Computed values

| Formula | Space group | Case | Method | Remark | Result |
|---|---|---|---|---|---|
| GaOHF2 (001) | No. 62 | - | r2SCAN meta-GGA | - | specific surface energy 0.71 J/m2 |
| Sn2BeMgP4 (123) | No. 82 | - | r2SCAN meta-GGA | may be polar | specific surface energy 0.98 J/m2 |
| nickel metavanadate (NiV2O6) | No. 15 | - | r2SCAN+U | - | formation energy from the elements -2.11 eV per atom |
| HfYGe2 | No. 31 | - | r2SCAN meta-GGA | - | mean atomic volume 20.3 Å³/atom |
| CsGa3Th3Te3 | C2/m | - | r2SCAN+rVV10 | - | magnetic moment per atom 0.00 μB/atom |
| Ba5In3HfNb3O18 | C2/m | - | r2SCAN meta-GGA | - | formation energy from the elements -2.92 eV per atom |
| delta-TiU2 | - | - | r2SCAN meta-GGA | - | computed energy band gap 0.00 eV |
| GaMo3Si5 (001) | No. 107 | - | r2SCAN meta-GGA | - | specific surface energy 1.77 J/m2 |
| Ti4MnGeO12 | No. 65 | - | r2SCAN+U | - | density 4.68 g/cm3; formation energy ΔE_cp relative to the most competing phases 22 meV per atom |
| copper indium diselenide (CuInSe2) | No. 156 | - | r2SCAN+rVV10 | - | magnetic moment per atom 0.00 μB/atom |
| Y7Ga16Sb | P6/mmm | - | r2SCAN meta-GGA | - | density 6.13 g/cm3; formation energy ΔE_cp relative to the most competing phases 88 meV per atom; E_coh per atom 3.82 eV per atom; density of states at the Fermi level 0.38 per eV per atom |
| Hg4Ti4C3 | No. 164 | - | r2SCAN meta-GGA | - | magnetic moment per atom 0.00 μB/atom |
| AlGa2Ta | No. 119 | - | r2SCAN+rVV10 | - | density 9.36 g/cm3; formation energy ΔE_cp relative to the most competing phases -16 meV per atom; E_coh per atom 4.84 eV per atom; density of states at the Fermi level 0.14 per eV per atom |
| Zn5Sr (21-32) | No. 191 | - | r2SCAN meta-GGA | - | specific surface energy 0.98 J/m2 |
| Ca6C32F7 | No. 146 | - | r2SCAN meta-GGA | - | magnetic moment per atom 0.00 μB/atom |
| Ti3LiNa2C3 | No. 63 | non-spin-polarized | r2SCAN meta-GGA | - | formation energy from the elements 0.19 eV per atom |
| defect chalcopyrite CdAl2Se4 | I-4 | - | r2SCAN meta-GGA | - | formation energy from the elements -0.98 eV per atom |
| Mg2Ti3O8 | P63mc | - | NEVPT2 | - | E(³T_2) of Ni²⁺ 1.01 eV; ³T1(F) crystal-field transition energy of divalent nickel 1.71 eV; Ni²⁺ ³T_1(P) band position 3.33 eV |
| cobalt(III) selenide (Co2Se3) | No. 60 | - | r2SCAN+rVV10 | - | B_0 127 GPa |
| SeS2 | C2 | - | r2SCAN+rVV10 | - | magnetic moment per atom 0.00 μB/atom |
| Ta4Ni5O15 | No. 147 | - | HSE06 hybrid DFT | - | computed energy band gap 4.43 eV |
| Mg7Sr2As6 | No. 162 | - | r2SCAN meta-GGA | - | B_0 53 GPa |
| Sn2CdBeAs4 | No. 121 | - | r2SCAN+rVV10 | - | modulus of rigidity 35 GPa; modulus of elasticity 89 GPa |
| SnSc2O (01-11) | No. 152 | - | r2SCAN meta-GGA | - | specific surface energy 1.13 J/m2 |
| HfHgCuLiO4 | No. 13 | - | r2SCAN meta-GGA | - | mean atomic volume 13.3 Å³/atom |
| SnThNTe2 | No. 129 | - | r2SCAN+rVV10 | - | mean atomic volume 26.2 Å³/atom |
| ScCuGe | P-62m | (11-21) surface | r2SCAN meta-GGA | on the CuGe side of (11−21), nearest to Ge and Sc | E_FS(NH3 dissociation, adjacent fragments, r²SCAN) -1.79 eV |
| Mo2Be2Mg3N6 | No. 164 | - | r2SCAN meta-GGA | - | B_0 242 GPa |
| Y2CaC | No. 166 | - | r2SCAN meta-GGA | - | largest local moment 0.54 μ_B; saturation magnetic polarisation J_s 0.00 T; Fermi-level spin polarization magnitude 0.00 %; E(lowest non-FM order) − E(FM) -30 meV per magnetic atom |
| RuCo2SmB2 | No. 65 | - | r2SCAN meta-GGA | 4f moments left out | magnetic moment per atom 0.00 μB/atom |
| ordered BaSn0.5Ge0.5O3 | No. 225 | - | HSE06 hybrid DFT | - | computed minimum direct energy gap 1.79 eV; computed band gap in the presence of spin-orbit coupling 1.78 eV |
| La6Ge6V5S22 | No. 2 | - | r2SCAN+rVV10 | - | modulus of rigidity 27 GPa; modulus of elasticity 70 GPa |